[DFT (r2SCAN)] BiPb2InAu2 (No. 115): volume per atom = 27.5 Å³/atom